| compound | case | functional | remark | minimum pseudocubic lattice parameter [Å] | intermediate pseudocubic lattice parameter [Å] | length of the longest pseudocubic cell edge [Å] |
|---|---|---|---|---|---|---|
| antipolar orthorhombic (Pbca) ZrO2 with Ta on 3.12% of the cation sites and N on 1.56% of the anion sites | stress-free, one quasi-random Zr31TaO63N cell | r²SCAN+rVV10 | not checked against measurements | 5.028 | 5.082 | 5.255 |
| ZrO2:La,Ce (antipolar Pbca, La = 6.25% of cations, Ce = 3.12% of cations, compensating V_O = 1.56% of O sites) | zero stress, one Zr29La2CeO63 special quasirandom structure (SQS) | r²SCAN+rVV10 | not checked against measurements | 5.076 | 5.150 | 5.292 |
| P21/c-phase HfO2 with 6.25% of the cation sites taken by V and 3.12% of the anion sites taken by N | zero stress, one Hf30V2O62N2 special quasirandom structure (SQS) | PBEsol | not checked against measurements | 5.094 | 5.150 | 5.269 |
| P42/nmc-phase Hf0.5Zr0.5O2 (tetragonal) | on a (101) polar-phase template at -2% epitaxial strain, in its own energetically favored orientation, one Hf16Zr16O64 quasirandom configuration | LDA | not checked against measurements | 4.897 | 5.040 | 5.120 |